First-principles data

Formula; Space group; System; Theory; Remark; Formation energy ΔEf with the Fermi level at the center of the bandgap [eV]
CsOH; Pnma; Ca_Cs center, at the chemical potential limit most favorable to the defect; r2SCAN with HSE06 band edges; -; 0.80
rock-salt BaS; -; Vac_Ba center, at the chemical potential limit most favorable to the defect; r2SCAN+rVV10 with HSE06 band edges; further charges may be stable; 1.79
CuSrAs; P63/mmc; O_As center, at the chemical potential limit most favorable to the defect; r2SCAN with HSE06 band edges; -; 3.40
antifluorite Na2Se; Fm-3m; Mg on Na's site, in the growth that favours it most; r2SCAN+rVV10 with HSE06 band edges; -; -0.62